Calculated properties

crystal & system & functional & remark & segregation energy relative to a substitutional site in bulk RhAl (negative = favorable segregation) [eV] \\
\hline
Rh substituting for Al at the coincidence interface of RhAl(110) with O-terminated α-quartz SiO2(0001) & substituting for Al 0.8 Å from the interface plane, one antisite atom per 1.25 nm², matched at 10:6 surface cells, rotated by 0°, SiO2 strained by 0.9% and -1.1% & r2SCAN & not checked against measurements; an idealized interface, with no sites tried inside the SiO2; the partner has distorted & 0.46 \\